cubic cesium lead chloride by vdW-DF3-opt2 -> lattice constant a 5.636 Å [observed: a = 5.605 Å (cubic)]
FeTe₂O₅Br (P2₁/c, no. 14) by RPBE (remark: it relaxed far from the starting structure) -> lattice constant a 17.313 Å, lattice constant b 6.682 Å, lattice constant c 17.834 Å, cell angle β 111.23 degrees
K2EuGeSe5 (P21/c) by r2SCAN+D4 -> lattice constant a 11.781 Å, lattice constant b 9.935 Å, lattice constant c 8.829 Å, cell angle β 90.45 degrees
CeMoO4Cl (Pc) by GGA-PBE -> lattice constant a 9.733 Å, lattice constant b 5.941 Å, lattice constant c 7.758 Å